Calculated properties

Within r²SCAN, NaAl(CN2)2 (Pbcn) is found to have a hole mass (along b) of 1.6 m_e, a hole mass (along c) of 3.7 m_e and a hole mass (along a) of 7.1 m_e.

Within r2SCAN+U, SrFeRuO6 (P312) is found to have a gap slope with pressure of 10.8 meV/GPa, a calculated gap slope with log volume of -1.06 eV, a calculated least direct gap slope with log volume of -1.05 eV, a log moment slope with log volume of 0.60 and a hydrostatic bulk modulus of 97.9 GPa.

Within r2SCAN+rVV10, C12H16OSe2 (P-1) is found to have an electrons per atom (filled shells, Se 4p) of 4.0 and a band centre from the valence band top (filled shells, Se 4p) of -1.96 eV.

Within r²SCAN, Ba2RhH5 (I4mm) is found to have a distance to the next valence band of 2.01 eV.